Computed values

Task: estimate the r²SCAN result for Nb2Pd intermetallic (Fmmm) (+1% biaxial strain in the (100) plane).
Answer: density of states within about 0.2 eV of the Fermi level 0.703 states/eV per atom, mean Fermi velocity 5.221 10⁵ m/s, energy relative to the unstrained cell 1.840 meV/atom and mean in-plane stress, positive in tension 1.720 GPa

Q: What does HSE give for InGaNSb (Pm) (on the lattice of InGaNAs)?
A: The density of states within about 0.2 eV of the Fermi level is 0.229 states/eV per atom.

Q: What does AM05 give for Sc2MoB6 (scandium molybdenum boride) (P6/mmm)?
A: The density of states within about 0.2 eV of the Fermi level is 0.159 states/eV per atom.

Q: What does r²SCAN give for RuRhPbO6 (ruthenium rhodium lead oxide) (P312) (at 8 GPa)?
A: The density of states within about 0.2 eV of the Fermi level is 0.363 states/eV per atom, the spin polarisation near the Fermi level is -42.95 % and the largest spin moment on one atom is 1.513 μB.

Q: What does AM05 give for Sr2Pd3 intermetallic (Immm)?
A: The density of states within about 0.2 eV of the Fermi level is 0.353 states/eV per atom.

Task: estimate the r²SCAN result for YRhIn2 intermetallic (Cmcm) (remark: doubtful).
Answer: density of states within about 0.2 eV of the Fermi level 0.519 states/eV per atom

Task: estimate the AM05+SOC result for B20 MnSi (P213) (+2.25% biaxial strain in the (001) plane).
Answer: density of states within about 0.2 eV of the Fermi level 0.809 states/eV per atom, largest spin moment on one atom 1.060 μB and largest orbital moment on one atom, in size 0.026 μB
In the lab, unstrained MnSi (B20, P213) shows an ordered moment of 0.4 μB (for Mn, approximate, helical ordered state).

Task: estimate the GGA-PBEsol result for VMnAl intermetallic (I4mm).
Answer: density of states within about 0.2 eV of the Fermi level 0.919 states/eV per atom and mean Fermi velocity 2.271 10⁵ m/s